Simulation summary

Formula & Space group & Method & Remark & Result \\
\hline
FeIn₂SbO₇ & Imma & r²SCAN+U & - & first-order pressure coefficient of the electronic gap 8.4 meV/GPa; calculated volumetric deformation potential of the energy gap -1.57 eV; calculated dE_g^dir/d ln V -2.60 eV; volume scaling exponent of the magnetic moment 0.12; bulk modulus under hydrostatic loading 188 GPa \\
Y₂NiF₈ & C2/m & r²SCAN+U & - & first-order pressure coefficient of the electronic gap 10.1 meV/GPa; calculated volumetric deformation potential of the energy gap -0.97 eV; calculated dE_g^dir/d ln V -0.98 eV; volume scaling exponent of the magnetic moment -0.02; bulk modulus under hydrostatic loading 95.5 GPa \\
TlBi2O4Br & P4/mmm & DFT-r2SCAN & - & first-order pressure coefficient of the electronic gap -36.1 meV/GPa; calculated volumetric deformation potential of the energy gap 2.35 eV; calculated dE_g^dir/d ln V 1.47 eV; bulk modulus under hydrostatic loading 65.1 GPa \\
ZnFeVO₄ & C2/m & r²SCAN+U & - & first-order pressure coefficient of the electronic gap -11.9 meV/GPa; calculated volumetric deformation potential of the energy gap 2.21 eV; calculated dE_g^dir/d ln V 2.22 eV; volume scaling exponent of the magnetic moment 0.17; bulk modulus under hydrostatic loading 186 GPa \\
NaNd₃GeS₇ & P6₃ & DFT-r2SCAN & 4f levels left out & first-order pressure coefficient of the electronic gap -20.6 meV/GPa; calculated volumetric deformation potential of the energy gap 1.39 eV; calculated dE_g^dir/d ln V 0.88 eV; bulk modulus under hydrostatic loading 67.4 GPa \\
Hg₂ZnS₃ & Cmc2₁ & DFT-r2SCAN & - & first-order pressure coefficient of the electronic gap 32.6 meV/GPa; calculated volumetric deformation potential of the energy gap -2.10 eV; calculated dE_g^dir/d ln V -2.10 eV; bulk modulus under hydrostatic loading 64.4 GPa \\
C₁₃H₁₁N₃O₃ & Pc & r²SCAN+rVV10 & - & first-order pressure coefficient of the electronic gap -110 meV/GPa; calculated volumetric deformation potential of the energy gap 1.59 eV; calculated dE_g^dir/d ln V 1.35 eV; bulk modulus under hydrostatic loading 14.4 GPa \\
Sr3CuMnO6 & C2/c & r²SCAN+U & - & first-order pressure coefficient of the electronic gap 0.1 meV/GPa; calculated volumetric deformation potential of the energy gap -0.02 eV; calculated dE_g^dir/d ln V -0.45 eV; volume scaling exponent of the magnetic moment 0.29; bulk modulus under hydrostatic loading 111 GPa \\
C₆H₆CdN₄ & P1̄ & r²SCAN+rVV10 & - & first-order pressure coefficient of the electronic gap -154 meV/GPa; calculated volumetric deformation potential of the energy gap 1.69 eV; calculated dE_g^dir/d ln V 1.57 eV; bulk modulus under hydrostatic loading 11.0 GPa \\
AlH2P3O10·2H2O & P2/c & r²SCAN+rVV10 & - & first-order pressure coefficient of the electronic gap 112 meV/GPa; calculated volumetric deformation potential of the energy gap -3.78 eV; calculated dE_g^dir/d ln V -3.78 eV; bulk modulus under hydrostatic loading 33.9 GPa \\
BiCuO3 & P21/c & DFT-r2SCAN & - & first-order pressure coefficient of the electronic gap -11.8 meV/GPa; calculated volumetric deformation potential of the energy gap 0.54 eV; calculated dE_g^dir/d ln V 0.98 eV; bulk modulus under hydrostatic loading 45.9 GPa \\
FeAs₃O₉ & Cc & r²SCAN+U & - & first-order pressure coefficient of the electronic gap 12.8 meV/GPa; calculated volumetric deformation potential of the energy gap -0.59 eV; calculated dE_g^dir/d ln V -0.75 eV; volume scaling exponent of the magnetic moment -0.01; bulk modulus under hydrostatic loading 46.3 GPa \\
Nd₄O₄Se₃ & Amm2 & DFT-r2SCAN & 4f levels left out & first-order pressure coefficient of the electronic gap 14.0 meV/GPa; calculated volumetric deformation potential of the energy gap -1.22 eV; calculated dE_g^dir/d ln V -1.22 eV; bulk modulus under hydrostatic loading 87.2 GPa \\
BaZnV₂O₇ & P2₁/c & DFT-r2SCAN & - & first-order pressure coefficient of the electronic gap -19.5 meV/GPa; calculated volumetric deformation potential of the energy gap 0.92 eV; calculated dE_g^dir/d ln V 0.62 eV; bulk modulus under hydrostatic loading 47.3 GPa \\
tolovkite (IrSbS) & - & DFT-r2SCAN & - & first-order pressure coefficient of the electronic gap 6.4 meV/GPa; calculated volumetric deformation potential of the energy gap -0.98 eV; calculated dE_g^dir/d ln V -0.79 eV; bulk modulus under hydrostatic loading 151 GPa \\
CuMg₂IrO₆ & P1 & DFT-r2SCAN & - & first-order pressure coefficient of the electronic gap -17.9 meV/GPa; calculated volumetric deformation potential of the energy gap 2.62 eV; calculated dE_g^dir/d ln V 3.29 eV; volume scaling exponent of the magnetic moment 0.68; bulk modulus under hydrostatic loading 147 GPa \\
CuTaPS5 & P-1 & r²SCAN+rVV10 & - & first-order pressure coefficient of the electronic gap -77.6 meV/GPa; calculated volumetric deformation potential of the energy gap 1.71 eV; calculated dE_g^dir/d ln V 1.70 eV; bulk modulus under hydrostatic loading 22.0 GPa \\
Mg5Te4S & I-4m2 & r²SCAN+rVV10 & - & first-order pressure coefficient of the electronic gap 67.5 meV/GPa; calculated volumetric deformation potential of the energy gap -2.82 eV; calculated dE_g^dir/d ln V -2.82 eV; bulk modulus under hydrostatic loading 41.7 GPa \\
C₆H₈N₁₂Zn & P1̄ & r²SCAN+rVV10 & - & first-order pressure coefficient of the electronic gap -48.1 meV/GPa; calculated volumetric deformation potential of the energy gap 0.79 eV; calculated dE_g^dir/d ln V 0.78 eV; bulk modulus under hydrostatic loading 16.5 GPa \\
C₁₈H₃₀CoN₈O₁₀ & P1̄ & r²SCAN+rVV10 & - & first-order pressure coefficient of the electronic gap -34.8 meV/GPa; calculated volumetric deformation potential of the energy gap 0.61 eV; calculated dE_g^dir/d ln V 0.57 eV; bulk modulus under hydrostatic loading 17.5 GPa \\
NaMoP₂O₇ & P2₁/c & r²SCAN+U & - & first-order pressure coefficient of the electronic gap 19.2 meV/GPa; calculated volumetric deformation potential of the energy gap -1.28 eV; calculated dE_g^dir/d ln V -1.38 eV; volume scaling exponent of the magnetic moment 0.03; bulk modulus under hydrostatic loading 66.5 GPa \\
HfMo₂O₈ & P3̄1c & r²SCAN+rVV10 & - & first-order pressure coefficient of the electronic gap -12.6 meV/GPa; calculated volumetric deformation potential of the energy gap 0.35 eV; calculated dE_g^dir/d ln V -0.09 eV; bulk modulus under hydrostatic loading 27.9 GPa \\
PbC₁₂N₄H₁₀Br₂ & P1̄ & r²SCAN+rVV10 & - & first-order pressure coefficient of the electronic gap -364 meV/GPa; calculated volumetric deformation potential of the energy gap 2.83 eV; calculated dE_g^dir/d ln V 3.37 eV; bulk modulus under hydrostatic loading 7.8 GPa \\
LiBaZr₂F₁₁ & I4/m & DFT-r2SCAN & - & first-order pressure coefficient of the electronic gap 36.5 meV/GPa; calculated volumetric deformation potential of the energy gap -2.39 eV; calculated dE_g^dir/d ln V -2.42 eV; bulk modulus under hydrostatic loading 65.4 GPa \\